DFT results

Compound & Symmetry & Method & Result \\
\hline
Sr$_6$ZrO$_8$ & Fm-3m, #225 & PBEsol & bulk modulus B$_0$ 93 GPa \\
LaRuIrB$_2$ & I-4m2, #119 & PBEsol & V/N 15.3 Å^3/atom \\